A B-on-N substitution in anosovite-type Ta3N5 (site 4c, CN = 4 (Ta), d_mean = 2.14 Å, Δμ(B) = -1.73 eV, Δμ(N) = -1.02 eV vs. elemental references) was studied in r²SCAN with HSE06 band edges (remark: a lower state may be missing; an unsure finite-size correction; not checked against measurements), where its E_form at the VBM (q = +6) equals -5.96 eV and its formation energy (E_F = E_g/2) equals 0.85 eV. Within r²SCAN+rVV10 with HSE06 band edges, a B-on-Ga substitution in cubic GaSb (growth conditions chosen to minimise the dopant's formation energy, chemical potentials of 0 eV (B) and -0.42 eV (Ga) referenced to the elements) (remark: an unsure finite-size correction; the defect may not keep this charge in a larger cell; not checked against measurements) is found to have an E_form at the VBM (q = -1) of 2.84 eV. Within r²SCAN with HSE06 band edges + a hydrogenic model with r²SCAN's band mass, Cu at an interstitial site in beta-MoSi2 (dopant-favourable growth limit, μ_Cu − μ_Cu(elemental) = 0 eV) (remark: an unsure finite-size correction; a lower state may be missing; not checked against measurements) is found to have an E_form at the VBM (q = 0) of 4.11 eV. Within r²SCAN with HSE06 band edges, Se on Si's site in FeSi-type RuSi (P213) (in the growth that favours it most, with chemical potentials relative to the elements of -0.78 eV for Se and -1.32 eV for Si) (remark: an unsure finite-size correction; not checked against measurements) is found to have an E_form at the VBM (q = +2) of 1.31 eV and a formation energy (E_F = E_g/2) of 2.05 eV. A B-on-O substitution in t-HfO2 (Δμ_i = 0 for all elements, relative to the elemental phases) was studied in DFT-HSE06 (remark: not checked against measurements), where its E_form at the VBM (q = -3) equals 21.89 eV. Cl at an interstitial site in rhombohedral BaTiO3 (dopant-favourable growth limit, μ_Cl − μ_Cl(elemental) = -1.52 eV) was studied in r²SCAN with HSE06 band edges (remark: a lower state may be missing; not checked against measurements), where its E_form at the VBM (q = +4) equals 2.14 eV and its E_form at the VBM (q = 0) equals 6.60 eV. A Hf-on-Pb substitution in ordered PbZr0.5Ti0.5O3 (#160) (Wyckoff site 3a, coordination number 9 with O ligands, mean distance 2.77 Å, optimal growth conditions for this dopant, elemental-referenced chemical potentials -6.42 eV (Hf) and 0 eV (Pb)) was studied in r²SCAN with HSE06 band edges (remark: a lower state may be missing; not checked against measurements), where its E_form at the VBM (q = +2) equals -2.13 eV and its formation energy (E_F = E_g/2) equals 1.75 eV. Within r²SCAN with HSE06 band edges, interstitial Mn in Si2ON2 (Cmc21) (in the growth that favours it most, with chemical potentials relative to the elements of -0.2 eV for Mn) (remark: a lower state may be missing; an unsure finite-size correction; not checked against measurements) is found to have an E_form at the VBM (q = +2) of -3.71 eV, an E_form at the VBM (q = -3) of 21.23 eV, an E_form at the VBM (q = -4) of 28.16 eV, an E_form at the VBM (q = -5) of 35.30 eV and a formation energy (E_F = E_g/2) of 2.90 eV. A Mo-on-B substitution in h-BN (growth conditions chosen to minimise the dopant's formation energy, chemical potentials of -0.05 eV (Mo) and -1.64 eV (B) referenced to the elements) was studied in r²SCAN+rVV10 with HSE06 band edges (remark: not converged with the cell's size; not checked against measurements), where its E_form at the VBM (q = +1) equals 2.54 eV, its E_form at the VBM (q = 0) equals 5.45 eV, its E_form at the VBM (q = -1) equals 9.35 eV, its E_form at the VBM (q = -2) equals 14.63 eV and its formation energy (E_F = E_g/2) equals 5.29 eV. Si at an interstitial site in ordered Ga0.125Al0.875N (#8) (atomically ordered alloy, growth limit most favourable to defect formation, silicon chemical potential of -1.24 eV measured from the element) was studied in r²SCAN with HSE06 band edges (remark: a lower state may be missing; an unsure finite-size correction; not checked against measurements), where its E_form at the VBM (q = +4) equals -0.99 eV, its E_form at the VBM (q = +3) equals 1.72 eV, its E_form at the VBM (q = +2) equals 3.48 eV and its formation energy (E_F = E_g/2) equals 8.71 eV. A Cu-on-Ti substitution in rutile TiO2 (growth conditions chosen to minimise the dopant's formation energy, chemical potentials of -0.47 eV (Cu) and -7.76 eV (Ti) referenced to the elements) was studied in r²SCAN with HSE06 band edges (remark: not checked against measurements), where its E_form at the VBM (q = -1) equals 3.07 eV, its E_form at the VBM (q = -2) equals 4.45 eV, its E_form at the VBM (q = -3) equals 6.85 eV and its formation energy (E_F = E_g/2) equals 1.07 eV. Within r²SCAN with HSE06 band edges, a Cu-on-Al substitution in YAl3N4 (#8) (ordered alloy, lattice site 2a, coordination shell N ×4 at avg. 1.96 Å, best-case growth for forming this defect, Δμ(Cu) = 0 eV, Δμ(Al) = -2.23 eV w.r.t. the pure elements) (remark: the host itself is unstable; the chemical potentials are unsure; an unsure finite-size correction; not checked against measurements) is found to have an E_form at the VBM (q = +4) of 0.70 eV. A Ni-on-In substitution in cubic InAs (#216) (growth conditions chosen to minimise the dopant's formation energy, chemical potentials of -0.37 eV (Ni) and -0.46 eV (In) referenced to the elements) was studied in r²SCAN+rVV10 with HSE06 band edges (remark: not checked against measurements), where its E_form at the VBM (q = 0) equals 1.76 eV, its E_form at the VBM (q = -1) equals 2.14 eV and its formation energy (E_F = E_g/2) equals 1.76 eV. Mn at an interstitial site in alpha-GeTe (dopant-favourable growth limit, μ_Mn − μ_Mn(elemental) = -1.23 eV) was studied in r²SCAN+rVV10 with HSE06 band edges (remark: a lower state may be missing; not checked against measurements), where its E_form at the VBM (q = +2) equals 1.34 eV, its E_form at the VBM (q = +1) equals 1.68 eV and its formation energy (E_F = E_g/2) equals 2.04 eV. Within r²SCAN with HSE06 band edges, a Ti-on-Ga substitution in ZnInGaO4 (#160) (growth conditions chosen to minimise the dopant's formation energy, chemical potentials of -3.92 eV (Ti) and -0.8 eV (Ga) referenced to the elements) (remark: not checked against measurements) is found to have an E_form at the VBM (q = +1) of -2.67 eV and a formation energy (E_F = E_g/2) of -1.15 eV. Ag at an interstitial site in Ge-I (dopant-favourable growth limit, μ_Ag − μ_Ag(elemental) = 0 eV) was studied in r²SCAN with HSE06 band edges (remark: an unsure finite-size correction; a lower state may be missing; not checked against measurements), where its E_form at the VBM (q = +1) equals 2.07 eV and its formation energy (E_F = E_g/2) equals 2.45 eV.